Simulation summary

Within r2SCAN+rVV10, a 3-atom Mn cluster on graphene (lowest flat-lying form) (remark: its magnetic state differs between methods; the flat form isn't level) is found to have a shortest Mn-Mn distance within the cluster of 2.57 Å, a shortest distance to a surface C atom of 2.29 Å, a net Bader charge on the cluster of 1.05 e, a net Hirshfeld spin moment on the cluster of 5.8 μB and an adhesion energy against the free cluster frozen in this shape (positive if bound) of 1.12 eV.
Within r2SCAN+rVV10, a 6-atom Mn cluster on bare TiN(100) (lowest heaped or upright form) is found to have a shortest Mn-Mn distance within the cluster of 2.56 Å, a shortest distance to a surface N atom of 1.98 Å, a net Bader charge on the cluster of 0.82 e, a net Hirshfeld spin moment on the cluster of 7.9 μB and an adhesion energy against the free cluster frozen in this shape (positive if bound) of 8.95 eV.